Calculated properties

We ran r2SCAN+U on BiFeO4 in P2/c, No. 13 and found that its density is 7.70 g/cm³ and its energy above competing phases is 33 meV/atom.